Calculated properties

the aqueous oxidation of the Si-Ge bond of SiH2(GeH3)-GeH3 (a cluster model of SiGe) by HO2⁻ (no further explicit waters, etchant at 1 mol/L, multistep oxidation) was studied in ωB97M-V/C-PCM//B3LYP-D4 (remark: this method missed its lab check; another path, with a much lower barrier, may be taken instead; with so few waters the barrier may be far off; ωB97M-V's barriers for Ge and SiGe are far above those from measured etch rates), where its free energy of activation ΔG_act (25 °C, max. rise from reactants or any prior minimum) equals 34.0 kJ/mol and its base-10 logarithm of the per-bond Eyring rate in s⁻¹ at 25 °C and an etchant concentration of 1 mol L⁻¹ equals 6.8.
Within HSE, oxygen at an interstitial site near the junction of orthorhombic-phase HfO₂(100) and amorphous SiO₂ (0.1 Å into the orthorhombic HfO2 from interface 1, bonded to 4 Hf at charge +1, bonded to 3 Hf at charge -2) (remark: one site in one model; the defect moves or rebonds away from this site; its depth differs with its charge; this method missed its lab check; includes rebonding) is found to have a 1D configuration coordinate offset ΔQ, charge states 0/-2 of 17.3 amu^½ Å.
the decomposition of surface-bound CH₂NH₂ to surface-bound CHNH₂ and hydrogen adatom on Pt(111) was studied in optB88-vdW//rev-vdW-DF2 (remark: the same calculation in rev-vdW-DF2 missed its lab check), where its reaction barrier measured from the adsorbed reactant equals 0.95 eV.
A nearest-neighbor N_O–Sr_La pair in hexagonal lanthanum oxide (P3̄m1) (q = +3, S = 1/2, 4-fold coordinated O site with a mean La–O distance of 2.39 Å, approximate C1 symmetry) was studied in DD-PBE0 on HSE06 geometries, where its total spin population on the La atoms equals 0.02 electrons, its total spin population on the N atoms equals 0.58 electrons, its total spin population on the O atoms equals 0.40 electrons and its total spin population on the Sr atoms equals 0.00 electrons.
An In atom (with a share of the trapped electrons; neighbours O at 2.10, 2.18 and 2.26 Å; nearest metal In at 2.85 Å; 2.63 Å from the defect) at interstitial H (charge -1; as a hydroxyl; nearest metals In at 2.6 Å, In at 2.7 Å, In at 2.8 Å, In at 3.5 Å and In at 3.6 Å) in glassy In₂O₃ was studied in r²SCAN (remark: such values missed their lab check, which had only other elements; a learned potential made the glass; the structure isn't a minimum in HSE06; it may ionize in a larger cell; metals trap two of the electrons, and in HSE06 such forms are almost never as stable as charge +1; includes a lasting rearrangement of the glass), where its ¹¹⁵In nuclear quadrupole coupling constant (C_Q) equals -291 MHz and its quadrupole asymmetry parameter η equals 0.86.
an individual Si atom on the (101̄0) surface of Ru was studied in transition-state theory on PBEsol (remark: the same calculation in r2SCAN+rVV10 missed its lab check on barriers), where its hopping rate per path in the second easiest direction at 25 °C equals 4e-10 s⁻¹, its hopping rate per path in the second easiest direction at 100 °C equals 1.1e-05 s⁻¹, its hopping rate per path in the second easiest direction at 250 °C equals 1.2 s⁻¹ and its hopping rate per path in the second easiest direction at 400 °C equals 770 s⁻¹.
Within binary-encounter-Bethe (BEB) theory on G0W0 levels//ωB97X-D3(BJ), gaseous TiF3(OH) (name: trifluoro(hydroxo)titanium) (remark: not checked against measurements) is found to have a total electron impact ionisation cross-section at 15 eV of 0.128 Å², a total electron impact ionisation cross-section at 20 eV of 1.51 Å², a total electron impact ionisation cross-section at 30 eV of 4.10 Å², a total electron impact ionisation cross-section at 50 eV of 6.83 Å², a total electron impact ionisation cross-section at 70 eV of 8.03 Å² and a total electron impact ionisation cross-section at 100 eV of 8.60 Å².
gaseous Ta(NEt)I3 (name: (ethylimido)triiodotantalum) was studied in binary-encounter-Bethe (BEB) theory on G0W0 levels//ωB97X-D3(BJ) (remark: not checked against measurements), where its rate coefficient for ionization by electron impact (Maxwell–Boltzmann distribution, k_BT_e = 2 eV) equals 1.4e-15 m³/s, its rate coefficient for ionization by electron impact (Maxwell–Boltzmann distribution, k_BT_e = 3 eV) equals 9.9e-15 m³/s, its rate coefficient for ionization by electron impact (Maxwell–Boltzmann distribution, k_BT_e = 5 eV) equals 5.6e-14 m³/s and its rate coefficient for ionization by electron impact (Maxwell–Boltzmann distribution, k_BT_e = 10 eV) equals 2.5e-13 m³/s.